{"compound": "(11-20)-oriented BaLaPd2Ga2 surface", "space_group": "P-3m1", "system": "thickness t = 9.0 Å", "method": "DFT-PBEsol", "E_vac − EF [eV]": 3.04}